Computed values

Task: estimate the DFT (LDA) result for CuPt-ordered In$_{0.5}$Al$_{0.5}$P(11-20) surface (10.1 Å thick layer).
Answer: electron affinity 4.5 eV

Task: estimate the RPBE result for the (010) facet of sinoite (N$_2$OSi$_2$) (11.0 Å thick layer).
Answer: electron affinity 3.2 eV

Q: What does HSE06@PBE give for GeO$_4$Zn$_2$(110) surface in I-42d (12.6 Å thick layer)?
A: The electron affinity is 5.2 eV.

Q: What does HSE06@PBE give for Mg$_2$N$_6$Si$_3$Zn(010) surface in Cm (4.6 Å thick layer)?
A: The electron affinity is 3.6 eV.

Task: estimate the DFT-PBEsol result for ordered Hf$_{0.5}$Zr$_{0.5}$O$_2$(010) surface in Pc (10.1 Å thick layer).
Answer: electron affinity 3.7 eV

Task: estimate the MS2 result for the (110) surface of zinc-blende InSb in F-43m (11.5 Å film).
Answer: electron affinity 4.0 eV
Experiment gives it an electron affinity of 4.59 eV (single crystal, (110) face, photoelectric threshold minus gap).

Task: estimate the PBE+D3 result for phenacite-type Ge$_3$N$_4$(0001) surface (7.7 Å thick layer).
Answer: electron affinity 5.2 eV

Task: estimate the HSE06@PBE result for CdPb$_3$Te$_4$(100) surface in C2/m (21.9 Å thick layer).
Answer: electron affinity 3.4 eV

Q: What does MS2 give for tetragonal BaO$_2$(001) surface in I4/mmm (3.5 Å thick layer)?
A: The electron affinity is 1.4 eV.

Q: What does DFT-PBE give for the (0001) surface of A-type Y2O3 in P-3m1 (5.9 Å film)?
A: The electron affinity is 2.5 eV.
In the lab, Y2O3 (Ia-3) shows an electron affinity of 1.84 eV.

Q: What does HSE06@PBE give for the (11-20) surface of hexagonal CsMgCl3 in P63/mmc (7.4 Å film)?
A: The electron affinity is 1.8 eV.

Task: estimate the r2SCAN+rVV10 result for a sheet of HfSSe in C2/m (2L).
Answer: electron affinity 5.0 eV

Q: What does DFT-PBE give for GeSi$_4$Sn(11-20) surface in P3m1 (H-passivated thin film, t = 4.0 Å)?
A: The electron affinity is 3.1 eV.

Task: estimate the DFT-PBEsol result for α-ClCs(110) surface in Pm-3m (14.4 Å thick layer).
Answer: electron affinity 1.0 eV

Task: estimate the HSE06@PBE result for AlIn$_2$Sb$_3$(100) surface in I-4m2 (9.1 Å thick layer).
Answer: electron affinity 3.7 eV

Q: What does DFT-PBE give for a sheet of Ga$_3$SeTe$_2$ (remark: doubtful)?
A: The electron affinity is 3.8 eV.